Computed values

With PBEsol, we obtain for a germanium dopant on an indium site (Ge_In) in CuInF4 (space group C2/m, No. 12) (1-in-5 replacement) a calculated energy gap between occupied and unoccupied states of 0.000 eV.
Calculations on the (100) Sn6Ge3PbSi2 surface (space group C2, No. 5) (13.3 Å thick film) with PET-OMAD-S (machine-learned potential) yield a specific surface energy of 0.8 J m-2.
With MS2, we obtain for an ultrathin sheet of Sn2GeSe6 (space group R-3, No. 148) (2-layer slab) an ionization potential (IP) of 6.0 eV.
Calculations on the (001) Co2Cu2Al surface (space group I4/mmm, No. 139) (21.9 Å thick film) with PBE yield a density of states within about 0.2 eV of the Fermi energy of 1.072 states/eV per atom, a near-E_F spin polarization of -64.59 % and a largest single-site spin moment (m_max) of 0.881 μ_B.
With rev-vdW-DF2, we obtain for the (11-20) ordered Al0.75In0.25As0.25Sb0.75 surface (space group R3m, No. 160) (4.3 Å thick film) (remark: doubtful: it includes the strain energy of another functional's geometry) a specific surface energy of 0.8 J m-2.
With PBEsol, we obtain for an iron dopant on a manganese site (Fe_Mn) in half-Heusler MnAuSb (1-in-8 replacement) (remark: not the ground state) a lattice parameter along the a axis of 6.330 Å, an average nearest-neighbor distance at the 4-coordinate dopant site of 2.759 Å and a ΔV/V (per-atom volumes) of -0.486 %.
With r2SCAN, we obtain for a neutral vacancy on the vanadium sublattice (v_V) in A15 V3Si (supercell of 32 atoms) (remark: doubtful: the average over energy may be far from the value at the Fermi level itself, and can even change the other way) a density of states within about 0.4 eV of the Fermi energy of 0.983 states/eV per atom.
With SCAN, we obtain for ZrAl3 (space group Fmmm) a density of states within about 0.4 eV of the Fermi energy of 0.271 states/eV per atom.